First-principles data

ScNiCu (I4mm, #107), (110) face, 9.0 Å thick film
functional: DFT-HSE06
DOS near EF (about ±0.2 eV): 0.444 states/eV per atom

TiTa2NbMo4 (R-3m, #166), (11-20) face, 6.8 Å thick film
functional: r²SCAN+SOC
DOS near EF (about ±0.2 eV): 1.017 states/eV per atom

Nb2WS5Se (Cm), sheet, 2 layers
functional: r²SCAN+D3(BJ)
DOS near EF (about ±0.2 eV): 0.615 states/eV per atom

ZrS (P4/nmm, #129), (100) face, 5.4 Å thick film
functional: DFT-HSE06
remark: doubtful: the cell's symmetry or starting geometry may have kept it from a lower structure
DOS near EF (about ±0.2 eV): 0.668 states/eV per atom

La2AgF8 (C2/m, #12), (010) face, 16.9 Å thick film
functional: DFT-r2SCAN
DOS near EF (about ±0.2 eV): 0.438 states/eV per atom

Ir7Rh2 (P-31m, #162)
functional: DFT (LDA)
DOS near EF (about ±0.2 eV): 1.037 states/eV per atom

Ga2PSb (C2/m, #12), (010) face, 7.3 Å thick film
functional: DFT (LDA)
remark: doubtful
DOS near EF (about ±0.2 eV): 0.381 states/eV per atom

Y2PdSe (R-3m, #166), (11-20) face, 5.9 Å thick film
functional: TM
DOS near EF (about ±0.2 eV): 0.558 states/eV per atom

BaPdAg2Ga4 (R-3m, #166), (10-10) face, 5.1 Å thick film
functional: DFT-HSE06
remark: doubtful
DOS near EF (about ±0.2 eV): 0.390 states/eV per atom

VWSn (I4/mmm, #139), (101) face, 12.5 Å thick film
functional: HISS
DOS near EF (about ±0.2 eV): 0.496 states/eV per atom

Y4HfN5 (I4/m, #87)
functional: DFT-HSE06
DOS near EF (about ±0.2 eV): 0.122 states/eV per atom

Sr7Ca3 (P-1, #2), (001) face, 10.2 Å thick film
functional: DFT-HSE06
DOS near EF (about ±0.2 eV): 1.075 states/eV per atom

MgInVCl6 (P312, #149)
functional: mBEEF
DOS near EF (about ±0.2 eV): 0.470 states/eV per atom
spin polarisation in the vicinity of the Fermi level: 98.77 %
highest spin moment of any atom: 2.178 μB

ScAl2Si (I-4m2), (100) surface, 5.8 Å film
functional: DFT-PBEsol
DOS near EF (about ±0.2 eV): 0.663 states/eV per atom

Mn6CN2 (P-31m), (11-20) surface, 7.1 Å film
functional: DFT-PBEsol
DOS near EF (about ±0.2 eV): 0.915 states/eV per atom
spin polarisation in the vicinity of the Fermi level: 2.57 %
highest spin moment of any atom: 2.728 μB

Fe3SnGe, (10-11) film, about 8 Å thick (on the ordered crystal's own axes)
functional: DFT-HSE06
DOS near EF (about ±0.2 eV): 0.299 states/eV per atom
spin polarisation in the vicinity of the Fermi level: 2.22 %
highest spin moment of any atom: 3.060 μB